Compound & Symmetry & Theory & Softest optical mode frequency at q = 0 (negative if unstable) [1/cm] \\
\hline
LiAgCl2 & R-3m & optB88-vdW & 82.24 \\
Si2 Sr1 & P6/mmm & DFT-PBEsol & 14.46 \\